Calculated properties

At the r2SCAN meta-GGA level, Ca$_{2}$Rh$_{3}$Cu (space group R-3m) shows a compression modulus of 117 GPa.
According to r2SCAN+rVV10, C8H9F8N4NiP (space group C2/c) has a C$_{11}$ of 75.3 GPa, a C$_{12}$ of 55.7 GPa, a C$_{13}$ of 24.0 GPa, a C$_{22}$ of 64.9 GPa, a C$_{23}$ of 17.7 GPa and a C$_{33}$ of 36.9 GPa.
At the r2SCAN with spin–orbit coupling level, Rb$_{3}$Sr$_{2}$TaO$_{6}$ (space group C2/m) shows a spin splitting of the valence band of 0.00 meV, a valence-band spin-splitting strength α$_{v}$ of 0.00 eV Å, a spin splitting of the conduction band of 0.00 meV and a SOC-induced spin-splitting parameter α (conduction band) of 0.00 eV Å.
According to r2SCAN meta-GGA, NbMn$_{2}$Al$_{5}$ (space group I4/mmm) has a mean imaginary part of the interband dielectric function from 800 to 2500 nm of 32.
At the HSE06 hybrid DFT level, SrPdTe (space group P-6m2) shows a bandgap calculated with spin–orbit coupling (SOC) of 0.00 eV.
According to r2SCAN meta-GGA, W$_{5}$Mo$_{7}$ (space group C2/m) has a W 5d orbital occupancy per atom of 4.8, a W 5d-band center vs. E$_{F}$ (occupied states) of -3.15 eV, a Mo 4d orbital occupancy per atom of 5.2 and a Mo 4d-band center vs. E$_{F}$ (occupied states) of -3.05 eV.
At the r2SCAN meta-GGA level, Sc$_{3}$TiRh$_{4}$ (space group P4/mmm) shows a C$_{11}$ of 218 GPa, a C$_{12}$ of 117 GPa, a C$_{13}$ of 141 GPa, a C$_{33}$ of 169 GPa, a C$_{44}$ of 58.4 GPa and a C$_{66}$ of 56.2 GPa.
According to r2SCAN meta-GGA, Pd12Bi3Sb (space group P4/mmm) has a DOS at the Fermi level (SOC included) of 0.81 per eV per atom.
At the HSE06 hybrid DFT level, Y$_{2}$SiCl$_{2}$ (space group P-3m1) shows a calculated smallest valence-to-conduction band separation at the same k-point of 0.82 eV and a bandgap calculated with spin–orbit coupling (SOC) of 0.27 eV.
At the r2SCAN+rVV10 level, antimony phosphate (space group Pnma) shows an electron effective mass for density of states calculations of 3.0 m_0, a N$_{C}$ (300 K) of 1.3e+20 per cm³, an energy separation to the next conduction band of 0.00 eV, an effective mass of holes of 0.86 m_0, a hole DOS effective mass of 2.1 m_0 and a valence band effective density of states N$_{v}$ at 300 K of 7.6e+19 per cm³.
According to r2SCAN meta-GGA, Ag$_{2}$P$_{2}$O$_{7}$ (space group C2/m) has a ΔH$_{f}$ of -1.56 eV per atom.
According to r2SCAN+rVV10, C15H18O3S2 (space group Cc) has a formation energy relative to the convex hull of 212 meV atom⁻¹, a cohesion energy of 4.68 eV per atom and a crystallographic density D$_{x}$ of 1.44 g cm⁻³.